compound & case & functional & remark & result \\
\hline
cleavage of hydrogen from surface-bound SiH$_2$Cl$_2$, with SiHCl$_2$ and H both staying adsorbed, on NiSi$_2$(111) terminated by silicon & - & harmonic transition-state theory on optB88-vdW//rev-vdW-DF2 & the same calculation in rev-vdW-DF2 missed its lab check on barriers & log10 of the forward rate constant in s⁻¹ at 200 °C 7.0; log10 of the forward rate constant in s⁻¹ at 300 °C 7.8; log10 of the forward rate constant in s⁻¹ at 400 °C 8.4; log10 of the reverse rate coefficient in s⁻¹ per surface site at 300 °C, for unit coverages of the reacting species 1.9; log10 of the reactive sticking coefficient at 300 °C -4.3 \\
decomposition of chemisorbed or physisorbed Hf(NH$_2$)I$_4$ to surface-bound Hf(NH)I$_4$ and H on Hf/N-terminated HfN(100) & - & harmonic transition-state theory on r2SCAN+rVV10//rev-vdW-DF2 & the same calculation in rev-vdW-DF2 missed its lab check on barriers; the program warned about an electronic state & log10 of the forward rate constant in s⁻¹ at 200 °C 0.0; log10 of the forward rate constant in s⁻¹ at 300 °C 2.3; log10 of the forward rate constant in s⁻¹ at 400 °C 3.8; log10 of the reverse rate coefficient in s⁻¹ per surface site at 300 °C, for unit coverages of the reacting species -3.7 \\
the reaction acac* + HI* → Hacac* + I* on Ru(0001) & Hacac: acetylacetone (enol), acac: acetylacetonate & harmonic transition-state theory on r2SCAN+rVV10//rev-vdW-DF2 & the same calculation in rev-vdW-DF2 missed its lab check on barriers; a lower minimum lies just before the saddle & log10 of the forward rate constant in site⁻¹ s⁻¹ at 200 °C and unit coverages 13.0; log10 of the forward rate constant in site⁻¹ s⁻¹ at 300 °C and unit coverages 12.9; log10 of the forward rate constant in site⁻¹ s⁻¹ at 400 °C and unit coverages 12.7 \\
dissociation of adsorbed Al(N(CH$_3$)$_2$)3 into adsorbed Al(N(CH$_3$)$_2$)2 and N(CH$_3$)$_2$ on Al/Co-terminated CoAl(110) & - & harmonic transition-state theory on RPBE//rev-vdW-DF2 & the program warned about an electronic state; the barrier may be far too high, as the path may not begin at the reactant's lowest pose & log10 of the forward rate constant in s⁻¹ at 200 °C 5.1; log10 of the forward rate constant in s⁻¹ at 300 °C 6.3; log10 of the forward rate constant in s⁻¹ at 400 °C 7.1; log10 of the reverse rate coefficient in s⁻¹ per surface site at 300 °C, for unit coverages of the reacting species 6.7; log10 of the reactive sticking coefficient at 300 °C -7.2 \\
CH$_2$* → CH* + H* on the Si-terminated tetragonal MoSi$_2$(112) surface & - & harmonic transition-state theory on optB88-vdW//rev-vdW-DF2 & the same calculation in rev-vdW-DF2 missed its lab check on barriers & log10 of the forward rate constant in s⁻¹ at 200 °C 6.1; log10 of the forward rate constant in s⁻¹ at 300 °C 7.3; log10 of the forward rate constant in s⁻¹ at 400 °C 8.2 \\
CH$_3$NH$_2$* → CH$_3$NH* + H* step on the Si-terminated PtSi(011) slab (axes b < a < c) & - & harmonic transition-state theory on r2SCAN+rVV10//rev-vdW-DF2 & the same calculation in rev-vdW-DF2 missed its lab check on barriers & log10 of the forward rate constant in s⁻¹ at 200 °C 4.3; log10 of the forward rate constant in s⁻¹ at 300 °C 5.8; log10 of the forward rate constant in s⁻¹ at 400 °C 6.8; log10 of the reverse rate coefficient in s⁻¹ per surface site at 300 °C, for unit coverages of the reacting species -1.5; log10 of the reactive sticking coefficient at 300 °C 0.0 \\
step from cyclo[C(CH$_2$CH$_3$)(O)CHCCHCH]* and O* (initial state) to cyclo[C(CH$_2$CH$_3$)(O)CCCHCH]* and OH* (final state) on the Rh(211) facet & - & harmonic transition-state theory on rev-vdW-DF2 & this method missed its lab check on barriers & log10 of the forward rate constant in site⁻¹ s⁻¹ at 200 °C and unit coverages 4.2; log10 of the forward rate constant in site⁻¹ s⁻¹ at 300 °C and unit coverages 5.8; log10 of the forward rate constant in site⁻¹ s⁻¹ at 400 °C and unit coverages 6.9; log10 of the reverse rate coefficient in s⁻¹ per surface site at 300 °C, for unit coverages of the reacting species 2.5 \\
the reaction SiI2* → SiI* + I* on Mo(111) & - & harmonic transition-state theory on optB88-vdW//rev-vdW-DF2 & the same calculation in rev-vdW-DF2 missed its lab check on barriers; the path may rise further; only an estimate, as no saddle converged; a reactant or product has no intact minimum; further bonds break past the saddle & log10 of the forward rate constant in s⁻¹ at 200 °C 12.2; log10 of the forward rate constant in s⁻¹ at 300 °C 12.2; log10 of the forward rate constant in s⁻¹ at 400 °C 12.2; log10 of the reactive sticking coefficient at 300 °C 0.0 \\
step H$_2$* + F* → HF* + H* on the (110) facet of W & - & harmonic transition-state theory on r2SCAN+rVV10//rev-vdW-DF2 & the same calculation in rev-vdW-DF2 missed its lab check on barriers & log10 of the forward rate constant in site⁻¹ s⁻¹ at 200 °C and unit coverages 2.8; log10 of the forward rate constant in site⁻¹ s⁻¹ at 300 °C and unit coverages 4.4; log10 of the forward rate constant in site⁻¹ s⁻¹ at 400 °C and unit coverages 5.6; log10 of the reverse rate coefficient in s⁻¹ per surface site at 300 °C, for unit coverages of the reacting species 9.5 \\
the reaction TaI5* → TaI4* + I* on Si-terminated TaSi2(10-12) & - & harmonic transition-state theory on rev-vdW-DF2 & this method missed its lab check on barriers; the saddle has no imaginary mode on a rigid slab; the saddle is mainly another motion than the bond's breaking; further bonds break past the saddle & log10 of the forward rate constant in s⁻¹ at 200 °C 11.0; log10 of the forward rate constant in s⁻¹ at 300 °C 11.3; log10 of the forward rate constant in s⁻¹ at 400 °C 11.5; log10 of the reactive sticking coefficient at 300 °C 0.0 \\
MoO$_2$Cl$_2$ + SiCl$_3$ → MoO$_2$Cl + SiCl$_4$ reaction with all species adsorbed on Si-terminated Mo$_3$Si(110) & - & harmonic transition-state theory on optB88-vdW//rev-vdW-DF2 & the same calculation in rev-vdW-DF2 missed its lab check on barriers & log10 of the forward rate constant in site⁻¹ s⁻¹ at 200 °C and unit coverages -1.9; log10 of the forward rate constant in site⁻¹ s⁻¹ at 300 °C and unit coverages 0.7; log10 of the forward rate constant in site⁻¹ s⁻¹ at 400 °C and unit coverages 2.5; log10 of the reverse rate coefficient in s⁻¹ per surface site at 300 °C, for unit coverages of the reacting species 8.7 \\
the reaction Sc(N(CH3)2)2* → Sc(N(CH3)2)* + N(CH3)2* on Al/Sc-terminated Al3Sc(111) & - & harmonic transition-state theory on optB88-vdW//rev-vdW-DF2 & the same calculation in rev-vdW-DF2 missed its lab check on barriers & log10 of the forward rate constant in s⁻¹ at 200 °C 2.8; log10 of the forward rate constant in s⁻¹ at 300 °C 4.8; log10 of the forward rate constant in s⁻¹ at 400 °C 6.1; log10 of the reverse rate coefficient in s⁻¹ per surface site at 300 °C, for unit coverages of the reacting species 10.9 \\
the reaction CO2* → CO* + O* on Ir(111) & - & harmonic transition-state theory on rev-vdW-DF2 & this method missed its lab check on barriers & log10 of the forward rate constant in s⁻¹ at 200 °C 5.9; log10 of the forward rate constant in s⁻¹ at 300 °C 6.7; log10 of the forward rate constant in s⁻¹ at 400 °C 7.3; log10 of the reverse rate coefficient in s⁻¹ per surface site at 300 °C, for unit coverages of the reacting species 1.5; log10 of the reactive sticking coefficient at 300 °C -5.8 \\
Langmuir–Hinshelwood reaction between MoO$_2$(NH$_2$)Br* and H* giving MoO$_2$(NH$_2$)* and HBr* on Mo/N-terminated beta-Mo$_2$N(001) & - & harmonic transition-state theory on rev-vdW-DF2 & this method missed its lab check on barriers; the program warned about an electronic state; probably too high; no saddle, and the path may rise further & log10 of the forward rate constant in site⁻¹ s⁻¹ at 200 °C and unit coverages -12.0; log10 of the forward rate constant in site⁻¹ s⁻¹ at 300 °C and unit coverages -7.3; log10 of the forward rate constant in site⁻¹ s⁻¹ at 400 °C and unit coverages -4.0 \\
conversion of adsorbed WOF$_4$ and adsorbed SiH$_3$ into adsorbed WOF$_3$ and adsorbed SiH$_3$F on Si-terminated tetragonal WSi$_2$(112) & - & harmonic transition-state theory on rev-vdW-DF2 & this method missed its lab check on barriers; the path may rise further; only an estimate, as no saddle converged & log10 of the forward rate constant in site⁻¹ s⁻¹ at 200 °C and unit coverages 8.8; log10 of the forward rate constant in site⁻¹ s⁻¹ at 300 °C and unit coverages 9.2; log10 of the forward rate constant in site⁻¹ s⁻¹ at 400 °C and unit coverages 9.4; log10 of the reverse rate coefficient in s⁻¹ per surface site at 300 °C, for unit coverages of the reacting species -0.7 \\
RuCl2(CO)3* → RuCl(CO)3* + Cl* on the Al-terminated RuAl(100) surface & - & harmonic transition-state theory on rev-vdW-DF2 & this method missed its lab check on barriers; it probably has a faster way to split; no saddle, as the path falls straight to the products & log10 of the forward rate constant in s⁻¹ at 200 °C 10.8; log10 of the forward rate constant in s⁻¹ at 300 °C 11.1; log10 of the forward rate constant in s⁻¹ at 400 °C 11.3; log10 of the reverse rate coefficient in s⁻¹ per surface site at 300 °C, for unit coverages of the reacting species 4.7; log10 of the reactive sticking coefficient at 300 °C 0.0 \\